Calculated properties

ordered Hf0.5Zr0.5N (R-3m, no. 166) was studied in vdW-DF2 (remark: doubtful: it includes the strain energy of another functional's geometry), where its total-energy difference E − E_P-6m2 equals -54.93 meV/atom.
CaAuAs (I4_1md, no. 109) was studied in r2SCAN+D3(BJ) (remark: doubtful: it includes the strain energy of another functional's geometry), where its total-energy difference E − E_P-6m2 equals 43.23 meV/atom.